Simulation summary

At the RPBE//rev-vdW-DF2 level, C2H5(a) → C2H4(a) + H(a) on the Ru(10-11) facet (remark: not checked against measurements) shows a reaction energy with each species adsorbed separately of -0.31 eV.